Simulation summary

We ran LAK on r2SCAN geometries on an O atom (bonded to 4 Zn at 1.89 to 2.08 Å) in indium zinc oxide (amorphous, 1 In per 3 Zn) (defect-free quenched configuration #5) (remark: such values missed their lab check; a learned potential made the glass) and found that its C_Q(¹⁷O) is 2.30 MHz. When the reaction BH3 → BH2* + H* (dissociative adsorption) on bare cubic TaN(100), distorted (surface supercell of 1.54 nm²) is calculated with RPBE//r2SCAN+rVV10 (remark: r2SCAN+rVV10 missed its lab check on barriers; a structure isn't fully relaxed; its electronic state is in doubt; the ideal slab's distortion is peculiar to this cell), the reverse reaction barrier is 0.03 eV. We ran PBEsol ΔSCF on HSE06 geometries on an O atom (bonded to 3 Hf at 2.04 to 2.07 Å; 2.6 Å from the defect's centre; 3.6 Å into the amorphous HfO2 from the interface) at an O vacancy (charge 0; 5.3 Å into the amorphous HfO2 from the interface) in a stack of HfO2 layer on the (001) surface of silicon (remark: atoms' shifts narrowly missed their lab check; one small model of the interface) and found that its ΔE_B(O 1s) relative to the same atom in the defect-free system is 0.07 eV, its initial-state O 1s binding energy shift relative to the same atom in the defect-free structure is 0.14 eV and its contribution of final-state screening to the oxygen 1s XPS shift compared with the same atom without the defect is -0.07 eV. We ran r2SCAN+rVV10 on a top Al atom (originally bonded to 3 F and 3 O) carrying 1 acac (the surface has 1 F fewer) on fluorinated α-Al2O3(0001), with 10.2 F per nm² (in a rebuilt form of the surface, 1.37 nm² cell) (remark: the surface has many rebuilt forms, and lower ones may exist) and found that its displacement of the Al atom away from the surface is -0.01 Å and its CN of Al to the surface (remaining bonds, excluding ligands) is 5.